DFT results

rev-vdW-DF2 gives the band of the bend of CH bonded to two C and Ru (the 2nd highest in wavenumber of 5 such; one mode per cell) at the reacting site before the step O-Ru(C5H5)* + HCOOH → O-Ru(O2CH)* + CpH (earlier: RuCp2 binds at O-H and loses Cp as CpH) on α-cristobalite SiO2(101) with 4.9 single silanols per nm² (1.6 nm² cell) (remark: such values missed their lab check in r2SCAN+rVV10) an ω_harm of 1223 cm^-1.